First-principles data

Compound, Space group, System, Theory, Pair separation r(Ti–Ti) for the most stable structure identified [angstrom]
Mo, "Im-3m, No. 229", "substitutional Ti-Ti pair on Mo sites, 108-atom host supercell", DFT-r2SCAN, 5.24